Ag5Au5Al2 (space group C2/m, #12) was studied in r2SCAN, where its 400–700 nm absorption cross section per volume of a sphere in water in the small-particle limit equals 24 μm²/μm³ and its 700–1350 nm absorption cross section per volume of a sphere in water in the small-particle limit equals 1.9 μm²/μm³. kravtsovite (PdAg2S) was studied in r2SCAN, where its 400–700 nm absorption cross section per volume of a sphere in water in the small-particle limit equals 14 μm²/μm³ and its 700–1350 nm absorption cross section per volume of a sphere in water in the small-particle limit equals 6.6 μm²/μm³. Within r2SCAN, La6Mg5Al (space group Cmmm) is found to have a 400–700 nm absorption cross section per volume of a sphere in water in the small-particle limit of 18 μm²/μm³ and a 700–1350 nm absorption cross section per volume of a sphere in water in the small-particle limit of 4.5 μm²/μm³. CaLaIr2Ga (space group Imm2) was studied in r2SCAN, where its 400–700 nm absorption cross section per volume of a sphere in water in the small-particle limit equals 15 μm²/μm³ and its 700–1350 nm absorption cross section per volume of a sphere in water in the small-particle limit equals 5.3 μm²/μm³.